* SrTiO<sub>3</sub> (perovskite, 8 f.u. cell, 4 Ca in place of Sr), model: one quasi-random cell, film orientation: (111), biaxial strain: -2%, space group: P1: LDA (remark: not checked against measurements; the perovskite cell's tilts and polarity may come from its cation order) strain energy E<sub>strain</sub> relative to the zero-stress cell 48.4 meV per formula unit